Simulation summary

crystal  symmetry  case  theory  remark  formation energy E_f [eV]
Cs2Na3LiAs2  Pm  neutral Cs vacancy (site 2 of 2), 32-atom cell, from the pure elements  PBEsol  -  1.53
Sc2Ag3  I4/mmm  neutral N interstitial, 25-atom cell, Sc-rich  OFR2  doubtful: it includes the strain energy of another functional's geometry  -1.96
Sc5Ir6Sn  C2/m  neutral B interstitial, 24-atom cell, from the pure elements  r²SCAN  -  1.96
Cd3Hg3S5Se  P1, No. 1  Va_Cd[0] (site 2 of 3), 36-site supercell, all Δμ = 0 relative to the elemental phases  WC  doubtful: it includes the strain energy of another functional's geometry  3.30